Calculated properties

When K1 Li2 P1 (R-3m) is calculated with PET-OMAD-S+D3(BJ) (machine-learned potential), the second-order elastic constant C44 is 11.84 GPa, the Voigt-Reuss-Hill Poisson ratio ν_VRH is 0.161, the longitudinal sound velocity v_l (polycrystalline) is 5.559 km s⁻¹, the polycrystalline shear wave velocity is 3.533 km s⁻¹ and the Debye temperature derived from elastic moduli is 426.4 K. We ran MACE-MPA-0 (machine-learned potential) on Ag4 Pd4 Pt1 (I4/mmm) and found that its second-order elastic constant C44 is 65.47 GPa, its largest normal-mode wavenumber at the simulation cell's Brillouin-zone center is 159.5 cm⁻¹, its enthalpy of mixing ΔH_mix from the I4/mmm end members Pd5Ag4 and Pt5Ag4 is -13.55 meV/atom, its Voigt-Reuss-Hill Poisson ratio ν_VRH is 0.342, its longitudinal sound velocity v_l (polycrystalline) is 3.891 km s⁻¹ and its polycrystalline shear wave velocity is 1.905 km s⁻¹. We ran SevenNet-0 (machine-learned potential) on Be1 Cd1 Ge2 Sb4 (I-4) and found that its second-order elastic constant C44 is 7.91 GPa, its Voigt-Reuss-Hill Poisson ratio ν_VRH is 0.422, its longitudinal sound velocity v_l (polycrystalline) is 3.131 km s⁻¹, its polycrystalline shear wave velocity is 1.148 km s⁻¹ and its Debye temperature derived from elastic moduli is 125.2 K. We ran hybrid DFT (HSE06) on LuPdCuSn (F-43m) and found that its second-order elastic constant C44 is 50.43 GPa, its Voigt-Reuss-Hill Poisson ratio ν_VRH is 0.369, its longitudinal sound velocity v_l (polycrystalline) is 3.772 km s⁻¹, its polycrystalline shear wave velocity is 1.719 km s⁻¹ and its Debye temperature derived from elastic moduli is 219.4 K. When Cd2 Ni1 O6 Zn3 (R3) is calculated with PET-OMat-S (machine-learned potential), the second-order elastic constant C44 is 13.14 GPa, the Voigt-Reuss-Hill Poisson ratio ν_VRH is 0.398, the longitudinal sound velocity v_l (polycrystalline) is 4.910 km s⁻¹, the polycrystalline shear wave velocity is 2.018 km s⁻¹ and the Debye temperature derived from elastic moduli is 284.1 K. When FrBaF3 (R3c) is calculated with PET-MAD-S 1.6 (machine-learned potential), the second-order elastic constant C44 is 10.35 GPa, the largest normal-mode wavenumber at the simulation cell's Brillouin-zone center is 393.6 cm⁻¹, the Voigt-Reuss-Hill Poisson ratio ν_VRH is 0.372, the longitudinal sound velocity v_l (polycrystalline) is 2.847 km s⁻¹, the polycrystalline shear wave velocity is 1.284 km s⁻¹ and the Debye temperature derived from elastic moduli is 145.7 K. When SrMgSi3 (I-4m2) is calculated with PET-MAD-S 1.6 (machine-learned potential), the second-order elastic constant C44 is 7.38 GPa, the Voigt-Reuss-Hill Poisson ratio ν_VRH is 0.403, the longitudinal sound velocity v_l (polycrystalline) is 4.849 km s⁻¹, the polycrystalline shear wave velocity is 1.953 km s⁻¹ and the Debye temperature derived from elastic moduli is 239.5 K. When Ga1 Ta1 W2 (P4/mmm) is calculated with PET-OMAD-S (machine-learned potential), the second-order elastic constant C44 is 92.85 GPa, the Voigt-Reuss-Hill Poisson ratio ν_VRH is 0.325, the longitudinal sound velocity v_l (polycrystalline) is 4.619 km s⁻¹, the polycrystalline shear wave velocity is 2.354 km s⁻¹ and the Debye temperature derived from elastic moduli is 313.0 K. We ran PET-MAD-S 1.6 (machine-learned potential) on Cd1 Cs1 Li1 S2 (P3m1) and found that its second-order elastic constant C44 is 21.39 GPa, its Voigt-Reuss-Hill Poisson ratio ν_VRH is 0.262, its longitudinal sound velocity v_l (polycrystalline) is 3.890 km s⁻¹, its polycrystalline shear wave velocity is 2.210 km s⁻¹ and its Debye temperature derived from elastic moduli is 246.5 K. We ran SevenNet-0 (machine-learned potential) on Cu2 Nb3 (I4/mmm) (remark: doubtful: it relaxed to a cell whose proportions differ from the given one's by over 8%) and found that its second-order elastic constant C44 is 24.49 GPa, its Voigt-Reuss-Hill Poisson ratio ν_VRH is 0.468, its longitudinal sound velocity v_l (polycrystalline) is 5.008 km s⁻¹, its polycrystalline shear wave velocity is 1.233 km s⁻¹ and its Debye temperature derived from elastic moduli is 166.3 K. We ran DFT (r2SCAN) on Au1 Ca1 P1 Sr1 (F-43m) and found that its second-order elastic constant C44 is 17.09 GPa, its Voigt-Reuss-Hill Poisson ratio ν_VRH is 0.284, its longitudinal sound velocity v_l (polycrystalline) is 3.872 km s⁻¹, its polycrystalline shear wave velocity is 2.125 km s⁻¹ and its Debye temperature derived from elastic moduli is 242.3 K. We ran PET-OMAD-S (machine-learned potential) on C8 Mo2 Ti3 Zr3 (P3m1) and found that its second-order elastic constant C44 is 50.95 GPa, its Voigt-Reuss-Hill Poisson ratio ν_VRH is 0.396, its longitudinal sound velocity v_l (polycrystalline) is 6.388 km s⁻¹, its polycrystalline shear wave velocity is 2.648 km s⁻¹ and its Debye temperature derived from elastic moduli is 371.1 K. We ran PET-OMat-S (machine-learned potential) on Al1 Fe8 (I4/mmm) and found that its second-order elastic constant C44 is 108.1 GPa, its Voigt-Reuss-Hill Poisson ratio ν_VRH is 0.259, its longitudinal sound velocity v_l (polycrystalline) is 5.645 km s⁻¹, its polycrystalline shear wave velocity is 3.218 km s⁻¹ and its Debye temperature derived from elastic moduli is 470.6 K. We ran EAM (force field) on L10 NiPd (P4/mmm) and found that its second-order elastic constant C44 is 79.19 GPa, its Voigt-Reuss-Hill Poisson ratio ν_VRH is 0.356, its longitudinal sound velocity v_l (polycrystalline) is 4.601 km s⁻¹, its polycrystalline shear wave velocity is 2.176 km s⁻¹ and its Debye temperature derived from elastic moduli is 309.0 K. We ran PET-OMat-S (machine-learned potential) on Au3 Si1 Sr2 (R-3m) and found that its second-order elastic constant C44 is 14.21 GPa, its Voigt-Reuss-Hill Poisson ratio ν_VRH is 0.369, its longitudinal sound velocity v_l (polycrystalline) is 2.875 km s⁻¹, its polycrystalline shear wave velocity is 1.308 km s⁻¹ and its Debye temperature derived from elastic moduli is 154.8 K. We ran PET-MAD-S 1.6 (machine-learned potential) on Cs2 F4 Zn1 (I4/mmm) and found that its second-order elastic constant C44 is 9.50 GPa, its Voigt-Reuss-Hill Poisson ratio ν_VRH is 0.309, its longitudinal sound velocity v_l (polycrystalline) is 3.339 km s⁻¹, its polycrystalline shear wave velocity is 1.755 km s⁻¹ and its Debye temperature derived from elastic moduli is 219.6 K.